Calculated properties

At the PBE+D3(BJ) level, In2S3 (R-3m) (-1.5% biaxial strain in the (0001) plane) shows a lowest optical phonon at the zone centre (negative if imaginary) of -69.61 cm⁻¹. At the MACE-MPA-0 (machine-learned potential) level, C15 CaPd2 (Fd-3m) (at 8 GPa) shows a lowest optical phonon at the zone centre (negative if imaginary) of 68.54 cm⁻¹. According to MACE-MPA-0 (machine-learned potential), CrFeNi₂ (No. 99) has a lowest optical phonon at the zone centre (negative if imaginary) of 126.6 cm⁻¹. At the MACE-MPA-0 (machine-learned potential) level, ordered AgTa₀.₅Nb₀.₅O₃ (No. 148) shows a lowest optical phonon at the zone centre (negative if imaginary) of -124.5 cm⁻¹. At the DFT (PBE) level, Mg₂PbSn₂S₅ (No. 139) shows a lowest optical phonon at the zone centre (negative if imaginary) of -104.7 cm⁻¹. According to PET-OMAD-S (machine-learned potential), ZrTi3Si4 (Pmm2) has a lowest optical phonon at the zone centre (negative if imaginary) of 63.18 cm⁻¹. At the DFT (PBEsol) level, Li4YTaO6 (C2) shows a lowest optical phonon at the zone centre (negative if imaginary) of 96.07 cm⁻¹. At the PET-MAD-S 1.6 (machine-learned potential) level, BaPtSi₃ (No. 107) ([001] axis strained uniaxially by -0.5%) shows a lowest optical phonon at the zone centre (negative if imaginary) of 115.2 cm⁻¹. According to DFT (PBE), Na₄AsBr (No. 139) (under biaxial strain of -3% in the (001) plane) has a lowest optical phonon at the zone centre (negative if imaginary) of 53.97 cm⁻¹. According to DFT (PBE), InAlO₃ (No. 194) has a lowest optical phonon at the zone centre (negative if imaginary) of 90.58 cm⁻¹, a mean electronic relative permittivity of 3.970, a long-wavelength refractive index (mean over directions) of 1.992 and a birefringence (extraordinary less ordinary index) of -0.050. At the DFT (PBEsol) level, a sheet of AlSb (-1.5% uniaxial strain in its plane, at right angles to a shortest lattice vector) shows a lowest optical phonon at the zone centre (negative if imaginary) of 52.02 cm⁻¹. According to PET-OMAD-S (machine-learned potential), Nb₃Al₅ (No. 47) has a lowest optical phonon at the zone centre (negative if imaginary) of 141.2 cm⁻¹.